Computed values

WSi2 (I4/mmm), Cl trapped at a vacancy of Si, Cl next to 5 W and 5 Si by r2SCAN+rVV10 on rescaled r2SCAN geometries (remark: not checked against measurements) -> ZPE-uncorrected E_bind(Cl_i–vacancy) with attraction taken as positive 6.81 eV, energy released when the vacancy captures an interstitial Cl atom (positive if exothermic, with r²SCAN zero-point correction) 6.84 eV